Ca3SrTe4(201) [Cmmm, orthorhombic], top layer Ca3SrTe4, then Ca3SrTe4
functional: r2SCAN+rVV10
outer atoms move out from slab middle (Sr): 0.01 Å
outer atoms move out from slab middle (Ca): -0.14 Å

PrKF4(100) [Pnma, orthorhombic], top layer a half-occupied layer of F, then 2 F and F
functional: r²SCAN
outer atoms move out from slab middle (F): -0.16 Å

Cd4HgO5(100) [I4/m, tetragonal], top layer a half-occupied layer of HgO, then CdO
functional: r²SCAN
outer atoms move out from slab middle (Hg): -0.02 Å
outer atoms move out from slab middle (O): -0.13 Å

NaCrSi2O6 [C2/c], (110) surface, ending in O over CrO
functional: r2SCAN+U
outer atoms move out from slab middle (O): 0.05 Å

In3Gd(111) [Pm-3m, cubic], top layer In3Gd, then In3Gd
functional: r²SCAN
outer atoms move out from slab middle (Gd): -0.08 Å
outer atoms move out from slab middle (In): 0.14 Å

Zr10Si7(10-11) [P-31m, trigonal], top layer Zr, then Si
functional: r²SCAN
outer atoms move out from slab middle (Zr): -0.26 Å

MnGeO3 [C2/c], (001) surface, ending in O over O and O
functional: r2SCAN+U
outer atoms move out from slab middle (O): -0.27 Å

TiYSi(100) [P4/nmm, tetragonal], top layer TiYSi, then TiYSi
functional: r²SCAN
outer atoms move out from slab middle (Y): -0.03 Å
outer atoms move out from slab middle (Ti): -0.10 Å
outer atoms move out from slab middle (Si): -0.17 Å

TiNaRb3O4(100) [P21/c, monoclinic], top layer Rb, then O
functional: r²SCAN
outer atoms move out from slab middle (Rb): -0.02 Å

L10 manganese aluminum(100), top layer a half-occupied layer of Mn, then Al
functional: r²SCAN
outer atoms move out from slab middle (Mn): -0.07 Å

Sn2NiCa2(001) [C2/m, monoclinic], top layer Ca, then Sn
functional: r²SCAN
outer atoms move out from slab middle (Ca): 0.05 Å

Pt7Mn(110) [Fm-3m, cubic], top layer a half-occupied layer of Pt, then MnPt3
functional: r²SCAN
outer atoms move out from slab middle (Pt): -0.23 Å